Calculated properties

With r²SCAN, we obtain for Ti₂CSe [No. 160] a unscreened plasma energy of free electrons of 2.03 eV, a least unscreened plasma energy over polarisations of 1.69 eV, a lowest plasmon of 21.86 eV, a sunlight absorbed by an opaque piece of 51 %, a daylight through a 10 nm film of 35 % and a width of hyperbolic range of 0.00 eV.